DFT results

A carbon monovacancy adjacent to substitutional titanium on the silicon site in 4H-SiC (P63mc, No. 186) (global-minimum configuration found for each charge state) was studied in HSE (remark: the spin is unsure; not checked against measurements), where its relaxation volume in charge state 0 equals 0.3 Å3, its slope of the defect formation energy versus biaxial strain in the (001) plane (tensile positive) for charge state 0 equals 73 meV/%, its strain sensitivity of the defect formation energy under [100] uniaxial tensile stress, signed minimum over orientations (q = 0) equals -6 meV/% and its strain derivative of the defect formation energy for uniaxial stress along [100] (tensile strain positive), charge state 0, maximum over defect orientations equals 99 meV/%.